Ba1 Ni1 O6 Se2 (C2/c, No. 15) / r2SCAN+U shifted to the HSE06 gap / refractive index n for 589 nm light polarised at 26° to the c axis: 1.85 / refractive index along the b axis at 589 nm: 1.91 / refractive index n at 18° from [100] (λ = 589 nm): 1.93
Li1 Pd1 (P-6m2, No. 187) / r²SCAN / d<sub>NN</sub>(Li–Pd): 2.61 angstrom
Ac1 Cl1 Te1 (Pnma, No. 62) / r2SCAN+rVV10 / electric field gradient (EFG) V<sub>zz</sub> at actinium nuclei: 4.97 ×10²¹ V/m² / Ac quadrupolar asymmetry parameter η<sub>Q</sub>: 0.03 / electric field gradient (EFG) V<sub>zz</sub> at tellurium nuclei: -7.92 ×10²¹ V/m² / Te quadrupolar asymmetry parameter η<sub>Q</sub>: 0.04 / electric field gradient (EFG) V<sub>zz</sub> at chlorine nuclei: 2.79 ×10²¹ V/m² / Cl quadrupolar asymmetry parameter η<sub>Q</sub>: 0.21
Cu3 Rh2 Y1 (P6/mmm, No. 191) / r²SCAN / mean Bader charge on yttrium atoms: 1.76 e / mean Bader charge on rhodium atoms: -0.71 e / mean Bader charge on copper atoms: -0.11 e
C<sub>6</sub>H<sub>8</sub>N<sub>2</sub>O<sub>6</sub> (P-1, No. 2) / r2SCAN+rVV10 / hull distance: 162 meV/atom / E<sub>coh</sub> per atom: 4.82 eV per atom / ρ: 1.72 g/cm³
C2 Sb1 Zr3 (P6<sub>3</sub>/mmc, No. 194) / r²SCAN / reflectance at a wavelength of 450 nm: 43 % / reflectance at a wavelength of 550 nm: 49 % / reflectance at a wavelength of 633 nm: 60 % / reflectance at a wavelength of 650 nm: 60 %
Fe3 Se4 (C2/m, No. 12) / r²SCAN / logarithmic volume derivative of the magnetic moment: 0.13
BaSrAu2In2 (P-3m1) / r²SCAN / atomic volume: 29.2 Å³ per atom